Simulation summary

formula	case	theory	remark	min. E$_{seg}$, E(most stable segregation site) − E(most stable site in bulk W) [eV]
Cu at the Σ9 (114)[1-10] symmetric tilt grain boundary in bcc W	1.17 solute atoms per nm²	DFT-r2SCAN	this method missed its lab check	-1.26